- Cs2NaInBr3Cl3 (space group Fmm2): r2SCAN+D3(BJ) (remark: doubtful: the cell and its end members may not have kept one structure) energy of mixing from Cs2NaInCl6 and Cs2NaInBr6 in the Fm-3m structure 5.259 meV/atom